Simulation summary

*CH₃C(CH)CH₂ → *CH₃C(CH)CH + *H over Mo(321); rev-vdW-DF2 (remark: not checked against measurements); reaction energy relative to isolated adsorbed species, without coadsorbate interactions: -0.71 eV
gas-phase dissociation Hf(NMe2)2(OiPr) → Hf(NMe2)(OiPr) + NMe2; r2SCAN-D4//ωB97X-D3(BJ) (remark: not checked against measurements); bond dissociation energy D_0: 3.96 eV
amorphous SiO2 with 4.1 OH per nm², reaction O-H* + MoO2Cl2 → O-MoO2Cl* + HCl at a full inhibitor layer of butyltrihydroxysilane (bound by Si(nBu)(OH)3 + H* → SiC4H11O2* + H2O; 2.8 per nm²), 1.45 nm² cell; rev-vdW-DF2//r2SCAN+rVV10 (remark: not checked against measurements; one patch of a glass that a learned potential made; the separated products may be too high; the slab has a lower form); reaction energy from the separated reactants to the separated products: 0.47 eV
amorphous InGaZnO4 of low density (5.53 g/cm³), O atom (bonded to 2 In and 2 Zn; 3.87 Å from the defect) at interstitial H (charge -1; as H on metal; nearest metals Zn at 1.6 Å, Zn at 1.7 Å, In at 3.2 Å, In at 3.4 Å and Zn at 3.4 Å); r2SCAN meta-GGA (remark: such values missed their lab check; a learned potential made the glass; usually not the lowest form at this charge; the sign means little, as η is near 1); ¹⁷O quadrupolar coupling constant C_Q: 0.94 MHz; asymmetry ηQ of the quadrupole coupling tensor: 0.98
isolated neutral Li–Re atom pair, positive sign corresponds to δ+ on Re, lowest electronic state obtained; scalar-relativistic r2SCAN; μ(R = 0.9 Å): 1.64 D; μ(R = 1 Å): 1.31 D; μ(R = 1.1 Å): 1.00 D; μ(R = 1.2 Å): 0.34 D; μ(R = 1.3 Å): -0.56 D; μ(R = 1.4 Å): -1.60 D
F-covered Si(100)-p(2×1) with all dimers doubly occupied (one F per dimer Si), Cl atom (bonded to Mo; one of 2 alike) of intact adsorbed MoO2Cl2, areal coverage of 0.85 per square nanometer; HSE06 ΔSCF on r2SCAN+rVV10 geometries (remark: its lab check passed, but had no case like this; a bond of the surface opens; less sure, as electrons probably drifted into a level that the hole pulls down); BE(Cl 2p3/2) relative to E_vac of the surface prior to adsorption (single-line experimental calibration): 204.75 eV
AlN, substitutional germanium on the nitrogen site, charge -1, atom: Al with 3 N at 1.89 to 1.90 Å and 1 Ge at 2.20 Å, 2.2 Å from the defect; PBEsol ΔSCF on r2SCAN geometries (remark: such values missed their lab check, which had only other elements); Al 2p binding energy shift with respect to the pristine bulk: -1.35 eV
NiZnSb in F-43m; PBEsol + Boltzmann transport with electron-phonon scattering (remark: the same calculation in r2SCAN missed its lab check); phonon-limited electrical resistivity at 295 K: 7.64 μΩ-cm; electron mean free path λ at 295 K, from the ρλ product and the phonon-limited resistivity: 12.8 nm
gas-phase reaction GaCl2(OtBu) → GaCl2 + OtBu; r2SCAN-D4//PBE0-D3(BJ) (remark: not checked against measurements); bond dissociation enthalpy at 298 K: 342.5 kJ mol⁻¹
orthorhombic ScSi in Cmcm, Si-rich by 0.2 at.%; r2SCAN + transition-state theory with r2SCAN vibrations (remark: this method missed its lab check on diffusion in compounds; a lower path may exist); Ea of the formula-unit net-transport diffusivity (not tracer) at 300 °C, ∥ c: 2.89 eV; log10 of the mass-transport (not tracer) diffusion coefficient of whole formula units in cm²/s at 100 °C along the c axis: -42.1; log10 of the mass-transport (not tracer) diffusion coefficient of whole formula units in cm²/s at 300 °C along the c axis: -28.6; log10 of the mass-transport (not tracer) diffusion coefficient of whole formula units in cm²/s at 400 °C along the c axis: -24.8; c-axis Arrhenius prefactor of the net-transport diffusivity of formula units, non-tracer: 0.0007 cm²/s; pressure-derived activation volume Va of the formula-unit mass-transport diffusivity (non-tracer), along [001]: 1.20 atomic volumes
gaseous InH2(iBu); PBE0-D3(BJ); dipole moment: 1.10 D; HOMO level: -7.09 eV; theoretical frontier orbital energy gap: 5.59 eV; zero-point vibrational energy (ZPVE): 347.3 kJ mol⁻¹; absolute entropy at 298 K (standard state): 375 J/(mol K); harmonic wavenumber of the strongest infrared band: 1774 cm^-1
fragmentation of gaseous Nb(OH) into Nb⁻ and OH upon electron attachment; r2SCAN-D4//ωB97X-D3(BJ) (remark: not checked against measurements; an atom's spin-orbit lowering may be too small); thermodynamic energy threshold E_thr at 0 K: 4.18 eV
excess Bi atom in non-crystalline W₂N, atom relaxed after insertion at the largest voids, unweighted mean over sites; r2SCAN meta-GGA (remark: a learned potential made the glass); q_Bader(Bi) at the energy minimum: -0.09 e; volume assigned to bismuth at rest by Bader partitioning of the charge density: 23.1 Å³; Bi magnetic moment at the energy minimum: 0.0 Bohr magnetons; dNN of Bi at its relaxed site: 2.77 Å
SrSnO₃ perovskite, (001)-oriented film under -2% biaxial strain, space group P21/m; DFT-LDA (remark: not checked against measurements); theoretical E_gap: 2.45 eV
(0001) face of ruthenium with 25% of its hcp hollows filled by oxygen in a 2×2 superstructure, C atom (bonded to O and Ru of the surface) of reacted CF (split into CO (with O from the slab, on Ru) and F (on Ru)), areal coverage of 0.99 per square nanometer; PBEsol ΔSCF on r2SCAN+rVV10 geometries (remark: its lab check passed, but had no case like this; other products may be lower); binding energy Eb of the carbon 1s level with respect to the Fermi energy after calibration to one experimental line: 285.64 eV
polar Pca2_1 Hf₀.₅Zr₀.₅O₂(001) slab between the Ti faces of two TiC(111) electrodes shorted together, 8-cation-layer ordered-alloy film, NaCl-type TiC coherently strained to it, single domain, atomically abrupt interfaces, cubic fluorite as the polarization reference; RPBE on r2SCAN+rVV10 geometries (remark: the same calculation in HSE06 missed its lab check; the film became distorted at an interface); Φn (P pointing away from the interface): 0.64 eV; φBn at the interface where P points from the film into the electrode: 0.42 eV; hole barrier height for polarization directed away from the interface: 3.49 eV; hole Schottky barrier height with polarization pointing toward the interface: 3.71 eV